First-principles data

Task: estimate the r²SCAN result for tetragonal CaZn₂As₂ (space group P4/nmm, no. 129) (using the CaCu₂As₂ cell parameters) (remark: doubtful).
Answer: imaginary part of the refractive index at 589 nm 2.926

Q: What does TASK give for tetragonal In₄Al₂Sb₃As₃ (space group P4̄m2, no. 115) (under biaxial strain of +1.2% in the (001) plane) (remark: doubtful)?
A: The imaginary part of the refractive index at 589 nm is 0.408.

Q: What does GGA-PBEsol give for orthorhombic In₄AlP₄Sb (space group Imm2, no. 44) (at a pressure of 4 GPa) (remark: doubtful)?
A: The imaginary part of the refractive index at 589 nm is 0.470 and the optical constant n at 193 nm is 1.069.

Q: What does r²SCAN give for trigonal Ta₂MoSiC₄ (space group P3m1, no. 156) (remark: doubtful: two programs disagree under PBEsol)?
A: The imaginary part of the refractive index at 589 nm is 2.551.

Task: estimate the DD-r²SCANH result for cubic xenon (space group Fm3̄m, no. 225).
Answer: imaginary part of the refractive index at 589 nm 0.000

Q: What does GGA-PBEsol give for CoRu3Cu4 (space group P4mm) (remark: doubtful: two programs disagree under PBEsol)?
A: The imaginary part of the refractive index at 589 nm is 5.205 and the imaginary part of the refractive index at 193 nm is 1.966.

Q: What does GGA-PBEsol give for tetragonal MgSnSe₂ (space group P4/nmm, no. 129) (remark: doubtful)?
A: The imaginary part of the refractive index at 589 nm is 2.771.

Q: What does HSE give for orthorhombic AlBiSe (space group Pnma, no. 62) (using the AlBiTe cell parameters) (remark: doubtful)?
A: The imaginary part of the refractive index at 589 nm is 0.428.

Q: What does DD-r²SCANH give for trigonal Sr₂SeI₂ (space group P3̄m1, no. 164) (using the Sr₂TeI₂ cell parameters)?
A: The imaginary part of the refractive index at 589 nm is 0.000.

Task: estimate the HSE result for orthorhombic YCuO₃ (space group Pbcm, no. 57).
Answer: imaginary part of the refractive index at 589 nm 0.000

Q: What does GGA-PBEsol give for Ta6GaSi (space group P-6m2) (remark: doubtful: two programs disagree under PBEsol)?
A: The imaginary part of the refractive index at 589 nm is 3.156.

Q: What does r²SCAN give for tetragonal Ag₃CuS₂ (space group I4₁/a, no. 88) (under biaxial strain of +1.6% in the (001) plane) (remark: doubtful: two programs disagree under PBEsol)?
A: The imaginary part of the refractive index at 589 nm is 0.455.

Q: What does PBE0 give for monoclinic HfZrSnS₃Se₃ (space group Cm, no. 8) (remark: doubtful)?
A: The imaginary part of the refractive index at 589 nm is 0.003.

Q: What does v2-sregTM give for tetragonal Cd₂Sn₂STe₃ (space group P4mm, no. 99) (using the Pb₂Sn₂STe₃ cell parameters) (remark: doubtful)?
A: The imaginary part of the refractive index at 589 nm is 2.330.

Q: What does GGA-PBEsol give for orthorhombic cobalt monoboride (space group Pnma, no. 62) (under biaxial strain of +1.5% in the (100) plane) (remark: doubtful: two programs disagree under PBEsol)?
A: The imaginary part of the refractive index at 589 nm is 3.781 and the imaginary part of the refractive index at 193 nm is 1.980.

Task: estimate the HSE06+D3(BJ) result for monoclinic copper(III) fluoride (space group C2/m, no. 12).
Answer: imaginary part of the refractive index at 589 nm 0.000

Task: estimate the GGA-PBEsol result for trigonal W₃NbAl₂N₂ (space group P3m1, no. 156) (remark: doubtful: two programs disagree under PBEsol).
Answer: imaginary part of the refractive index at 589 nm 2.565

Task: estimate the HSE result for tetragonal Tl₄CdHgSi₂Te₈ (space group P4̄2m, no. 111) (remark: doubtful).
Answer: imaginary part of the refractive index at 589 nm 0.743

Task: estimate the DFT-LDA result for Ti2WMoS8 (space group Pmm2) (remark: doubtful).
Answer: imaginary part of the refractive index at 589 nm 0.595

Q: What does GGA-PBEsol give for monoclinic Ag₄C₄N₄Te₃S (space group Pm, no. 6) (remark: doubtful)?
A: The imaginary part of the refractive index at 589 nm is 0.156.

Task: estimate the r²SCAN+D3(BJ) result for monoclinic P₄Se₂S₃ (space group C2/c, no. 15) (using the As₄Se₂S₃ cell parameters) (remark: doubtful).
Answer: imaginary part of the refractive index at 589 nm 0.685

Q: What does TASK give for orthorhombic MgCd₃Se₂Te₂ (space group Cmm2, no. 35) (remark: doubtful)?
A: The imaginary part of the refractive index at 589 nm is 0.001.

Task: estimate the GGA-PBEsol result for tetragonal BaCu₂GeS₄ (space group I4̄2m, no. 121) (remark: doubtful: two programs disagree under PBEsol).
Answer: imaginary part of the refractive index at 589 nm 0.893 and optical constant n at 193 nm 2.387

Task: estimate the TASK result for hexagonal molybdenum disulphide (space group P6̄m2, no. 187) (remark: doubtful).
Answer: imaginary part of the refractive index at 589 nm 0.565